Simulation summary

crystal, functional, remark, result
a-(HfO2)0.684(Al2O3)0.316, r2SCAN+rVV10, a learned potential made the glass, mass density 7.002 g/cm3; E 158 GPa; average cation coordination 5.61; average bond length d_avg 1.989 Å; formation energy -3.51 eV per atom
glassy AsSeS (atomic ratio As:Se:S = 36:14:50), r2SCAN meta-GGA, a learned potential made the glass, total dielectric constant (electronic + ionic) 9.53
amorphous Ge26In13Te61, r2SCAN+rVV10, a learned potential made the glass, mass density 5.584 g/cm3; E 26.1 GPa; CN_avg 2.95; average bond length d_avg 2.767 Å; formation energy -0.0710 eV per atom
glassy SbSe (atomic ratio Sb:Se = 23:77), r2SCAN meta-GGA, a learned potential made the glass, total dielectric constant (electronic + ionic) 19.5
amorphous As20Sb20Se60, r2SCAN with HSE06's shift, "a learned potential made the glass; this method failed a lab check: Tauc gap, between like materials", calculated band gap energy by the Tauc method 1.49 eV
amorphous In60Sn30Zn10 oxide, r2SCAN+rVV10, a learned potential made the glass, mass density 6.737 g/cm3; E 109 GPa; average cation coordination 5.62; average bond length d_avg 2.120 Å; formation energy -1.76 eV per atom
glassy Zr16.3Si10.1Y8.3O65.3, r2SCAN+rVV10, a learned potential made the glass, mass density 4.537 g/cm3; E 110 GPa; average cation coordination 5.66; average bond length d_avg 2.079 Å; formation energy -3.50 eV per atom
glassy Al26Sr8.9Hf2.8Si2.8O59.3, r2SCAN meta-GGA, a learned potential made the glass, total dielectric constant (electronic + ionic) 9.87
amorphous Sn63Ga14W14Si9 oxide, r2SCAN with HSE06's shift, a learned potential made the glass, calculated band gap energy by the Tauc method 3.30 eV; optical constant n at 633 nm 1.980
glassy GeTeSe (atomic ratio Ge:Te:Se = 33:10.7:56.3), HSE06 hybrid DFT, a learned potential made the glass, calculated electronic gap not counting tail states 1.95 eV
glassy Zn33.3Sn11.1O55.6, r2SCAN+rVV10, a learned potential made the glass, mass density 5.887 g/cm3; E 101 GPa; average cation coordination 4.64; average bond length d_avg 2.016 Å; formation energy -1.61 eV per atom
glassy Si18.7Al11.8P4.2O65.4, r2SCAN with HSE06's shift, a learned potential made the glass, calculated band gap energy by the Tauc method 6.79 eV; optical constant n at 633 nm 1.513
glassy Zr5.7Te27.7O66.7, r2SCAN meta-GGA, a learned potential made the glass, total dielectric constant (electronic + ionic) 22.8
glassy Sn20.4Zn16.9In2O60.7, r2SCAN+rVV10, a learned potential made the glass, mass density 6.247 g/cm3; E 108 GPa; average cation coordination 5.18; average bond length d_avg 2.044 Å; formation energy -1.69 eV per atom
"glassy Hf–Al–Mg–O–N (32.1 at.% Hf, 3.9 at.% Al, 3.1 at.% Mg, 36.5 at.% O and 24.4 at.% N)", r2SCAN+rVV10, a learned potential made the glass, mass density 8.948 g/cm3; E 162 GPa; average cation coordination 5.67; average bond length d_avg 2.104 Å; formation energy -2.80 eV per atom
"glassy Si–Ca–O–N (23.1 at.% Si, 20.5 at.% Ca, 35.5 at.% O and 20.9 at.% N)", r2SCAN meta-GGA, a learned potential made the glass, total dielectric constant (electronic + ionic) 10.8